Crystal & Symmetry & Functional & Result \\
\hline
Mn₂SnGe & Pmmn & r2SCAN & largest atomic moment 3.40 μB; magnetisation 1.00 T; size of the spin polarisation at Fermi level 4 %; lead of parallel spins over the best other order 25 meV per magnetic atom \\
Ca₃MoO₅ & P2₁/c & r2SCAN & volume 13 Å³ per atom \\
Zr₂Rh₃Si₄ & Cmce & r2SCAN & net moment 0.0 μB per atom \\
CdAlSiAs₃ & I4̄2d & HSE06 & volume 24 Å³ per atom \\